compound; space group; case; method; energy of substitution [eV]
S4Se4TaW3; Pmm2, orthorhombic; Sb substitutional on Se (next to 3 W), 1 in 8; r2SCAN+D3(BJ); 2.3